Simulation summary

We ran r2SCAN+rVV10 on the reaction [C6H5S]* + MoCl5 → Cl* + [C6H5S]MoCl4 at a full inhibitor layer of benzenethiol (bound by PhSH + OH* → C6H5S* + H2O; 2.7 per nm²), less one molecule per cell, on a-Al₂O₃ (7.2 OH/nm²) (1.11 nm² supercell) (remark: an unconfirmed saddle; one patch of a glass that a learned potential made; the slab has a lower form) and found that its reacting Mo-S distance at the transition state is 2.39 Å, its reacting Cl-Al distance at the transition state is 2.73 Å, its reacting Mo-Cl distance at the transition state is 2.54 Å and its reacting S-Al distance at the transition state is 2.70 Å.
We ran r2SCAN+rVV10 on the reaction [C2H5S]* + Mo(CO)6 → [C2H5S]Mo(CO)5* + CO at a full inhibitor layer of ethanethiol (bound by EtSH → C2H5S* + ½ H2; 6.1 per nm²), less one molecule per cell, on bare W(110) slab (1.48 nm² supercell) (remark: an unconfirmed saddle; other bonds change too) and found that its reacting Mo-S distance at the transition state is 3.24 Å and its reacting Mo-C distance at the transition state is 2.99 Å.